Calculated properties

MoSSe [P3m1], freestanding sheet, 3 layers thick
functional: rVV10
remark: doubtful
conduction band minimum below the vacuum level: 4.0 eV

quartz (silicon(IV) oxide) [P3221], (0001)-oriented surface, 11.0 Å slab
functional: DFT-LDA
conduction band minimum below the vacuum level: 5.1 eV
experimental value: SiO2 (amorphous): electron affinity = 0.9 eV (298 K)

niobium oxydiiodide [C2], freestanding sheet, 1 ML
functional: PBE+D3(BJ)
conduction band minimum below the vacuum level: 4.4 eV

(11-20)-oriented copper indium ditelluride surface [P3m1], 8.8 Å slab
functional: HSE06 hybrid DFT
conduction band minimum below the vacuum level: 4.2 eV

GaIn3SSe3, freestanding sheet
functional: vdW-DF-cx
conduction band minimum below the vacuum level: 4.6 eV

arsenic, Te(As) center in a sheet, +2% in-plane biaxial strain, 1 in 32 substituted
functional: HSE06+D3(BJ)
conduction band minimum below the vacuum level: 3.8 eV

1T-stannic selenide, freestanding sheet, 2 layers thick
functional: PBE+D3(BJ)
conduction band minimum below the vacuum level: 5.3 eV
experimental value: SnSe2 (P-3m1): electron affinity = 5.18 eV (n-type)

(110)-oriented Cs2F6MoTl surface [Fm-3m], 6.8 Å slab
functional: r2SCAN meta-GGA
conduction band minimum below the vacuum level: 1.5 eV